DFT results

compound, space group, system, theory, remark, result
Ba2AgAuAs2(11-20), "P-6m2, No. 187", t_film = 6.8 Å, DFT (r2SCAN), -, mean distance to the nearest neighbour 2.791 Å; distance between the film's outermost nuclei 4.804 Å; shortest distance between two atoms 2.520 Å
Mg5PbNb2Ir8, Cmmm, middle pair, r2SCAN+SOC, "doubtful: the average over energy may be far from the value at the Fermi level itself, and can even change the other way", density of states within about 0.4 eV of the Fermi level 0.346 states/eV per atom
Ba2MgO3(001), "C2/c, No. 15", t_film = 12.5 Å, MACE-MPA-0 (machine-learned potential), -, surface energy 0.7 J/m²
ordered CdSi0.5Ge0.5P0.5As1.5, "P1, No. 1", -, DFT (r2SCAN), -, mean distance from Ge to its 4 nearest neighbours 2.419 Å
Ti3ZnC2, P63/mmc, "Mg substituting for Ti (3-fold site), 1 in 24", r2SCAN+SOC, -, density of states within about 0.4 eV of the Fermi level 0.433 states/eV per atom
TaV2Co5, "Cmmm, No. 65", -, DFT (r2SCAN), -, theoretical band gap 0.0 eV
BeCdO2(110), "I-42d, No. 122", t_film = 6.5 Å, PET-OMat-S+D3(BJ) (machine-learned potential), -, surface energy 1.2 J/m²
ordered Zr0.5Ti0.5Se2, "P2/m, No. 10", -, OFR2, -, density of states within about 0.4 eV of the Fermi level 0.223 states/eV per atom
Rb2CdSbH(010), "P2_1/m, No. 11", t_film = 4.7 Å, vdW-DF2, -, ionization potential 3.0 eV
TiNb5C2As2, Amm2, -, DFT-PBEsol, -, volume 14 Å³ per atom
Ba2NiO4(001), "I4/mmm, No. 139", t_film = 19.3 Å, hybrid DFT (HSE06), doubtful: it includes the strain energy of another functional's geometry, surface energy 0.3 J/m²
Co2Pt2Ni3(11-20), "R-3m, No. 166", t_film = 5.2 Å, DFT (r2SCAN), -, surface energy 2.1 J/m²
Zr3N2, "Immm, No. 71", "V_Zr[0] (site 1 of 2), 35-atom cell, Zr-rich growth conditions", hybrid DFT (HSE06), doubtful: it includes the strain energy of another functional's geometry, formation energy 4.0 eV
ordered Hf2In0.5Ga0.5N, "P-6m2, No. 187", "B_N, substitution level 1/8", hybrid DFT (HSE06), -, density of states within about 0.4 eV of the Fermi level 0.270 states/eV per atom
Ag2Zn3Al2, "C2/m, No. 12", "Ga_Al, substitution level 1/8", DFT (r2SCAN), -, density of states within about 0.4 eV of the Fermi level 0.295 states/eV per atom
TiCuAl2, P1, "neutral Al vacancy (next to 9 Al and 3 Cu), 36-atom cell, from the pure elements", PET-OMAD-S (machine-learned potential), -, formation energy 1.0 eV
Ag3BiO4, P-43n, -, DFT (r2SCAN), -, elastic Debye temperature 158.7 K
IrPt2Al3, "I4/mmm, No. 139", "Ir_Pt[0] (next to 8 Al and 4 Ir), pure-element reservoirs, 24-atom supercell", DFT (r2SCAN), -, formation energy 0.0 eV
AgAlGeO4, I-4, "Pb substituting for Al, 1 in 5", hybrid DFT (HSE06), doubtful: it includes the strain energy of another functional's geometry, substitution energy 7.0 eV
Rb2SrSn2Se4, C2/m, "(100) surface, 7.9 Å film", DFT (r2SCAN), -, ionization potential 4.8 eV
Ca2PtAuN, "P4/mmm, No. 123", "C_N, substitution level 1/8", PET-MAD-S 1.6 (machine-learned potential), -, substitution energy 0.8 eV
TaCo2, Fd-3m, "V substituting for Ta, 1 in 8", hybrid DFT (HSE06), -, density of states within about 0.4 eV of the Fermi level 0.676 states/eV per atom; spin polarisation near the Fermi level 3.14 %; net spin moment of the cell 32.69 μB; largest spin moment on one atom 2.167 μB
RbCrVCl6(11-20), "P312, No. 149", t_film = 6.2 Å, DFT (r2SCAN), -, largest spin moment on one atom 3.441 μB
PdCuIn4(100), "I422, No. 97", t_film = 6.6 Å, r2SCAN+SOC, doubtful: it includes the strain energy of another functional's geometry, surface energy 0.7 J/m²
Mg2VI6, "P-1, No. 2", "Cl_I (next to 3 Mg), substitution level 1/24", BEEF-vdW, -, net spin moment of the cell 12 μB; largest spin moment on one atom 2.681 μB
Cs2ZnF5, "P4/mmm, No. 123", -, DFT (LDA), -, density of states within about 0.4 eV of the Fermi level 0.557 states/eV per atom
ordered Hf0.5Zr0.5SeTe, "Pm, No. 6", "V_Te[0] (site 1 of 4), pure-element reservoirs, 24-atom supercell", DFT (r2SCAN), doubtful: it includes the strain energy of another functional's geometry, formation energy 3.1 eV
Ni5SnSe2, "I4/mmm, No. 139", -, rVV10, -, density of states within about 0.2 eV of the Fermi level 0.653 states/eV per atom
LiCa2NSe, "P4/mmm, No. 123", -, DFT-PBEsol, -, theoretical widest gap near the Fermi level 0.755 eV; theoretical gap between filled and empty levels 0.755 eV
MgCd2STe2, "Cm, No. 8", -, PET-MAD-S 1.6 (machine-learned potential), -, bulk modulus 43 GPa
Zr3RuRh2(10-10), "P-3m1, No. 164", t_film = 11.9 Å, rMS-RPBEl, -, density of states within about 0.2 eV of the Fermi level 0.780 states/eV per atom
In3AlAsSb3, C2, "neutral Al interstitial, 48-atom cell", DFT (r2SCAN), -, theoretical gap between filled and empty levels 0.000 eV